First-principles data

Crystal	System	Functional	Remark	Result
thermal ALD of Ir on Ir(111) from Ir(acetylacetonate)(CO)2, followed by SiH(CH3)3	doses: 10 Pa for 2 s then 100 Pa for 10 s, with 5 s purges, acac: acetylacetonate	a mean-field microkinetic model on r2SCAN+rVV10//rev-vdW-DF2 (worse than guessing on published processes)	this model missed its lab check; the model has no sink for the precursor's carbon, so any that stays limits growth; unlimited, CVD-like growth from an endless supply of gas, with solid C favoured	net per-cycle Ir growth at 400 °C 7.4 atoms/nm²
IrSi deposition on the Si-terminated (011) face of IrSi (indexed with b < a < c) by thermal ALD with successive exposures to Ir(CH2CHCH2)(CO)3, Si2Cl6 and H2	doses: 10 Pa for 2 s then 100 Pa for 10 s then 100 Pa for 10 s, with 5 s purges	a mean-field microkinetic model on optB88-vdW//rev-vdW-DF2 (worse than guessing on published processes)	this model missed its lab check; growth from the precursor alone may be false; the model has no sink for the precursor's carbon, so any that stays limits growth; no growth of IrSi, with solid C favoured; that may be false, as this functional puts deposition too far uphill	net per-cycle Ir growth at 100 °C 0.00 atoms/nm²; net per-cycle Si growth at 100 °C 0.00 atoms/nm²